Calculated properties

Calculations on FeScC2 (Amm2, #38) with r2SCAN meta-GGA yield a net magnetic moment of 0.40 μB/atom.
Calculations on PtCo5MoTa (P4/mmm, #123) (same cell size and shape as TaMoCo5Ni) with DFT-LDA yield a net magnetic moment of 0.00 μB/atom.
With PBEsol+SOC, we obtain for IrFeAs (P-62m, #189) a net magnetic moment of 0.74 μB/atom.
Calculations on copper aluminate spinel (P = 9 GPa) with r2SCAN meta-GGA yield a net magnetic moment of 0.14 μB/atom.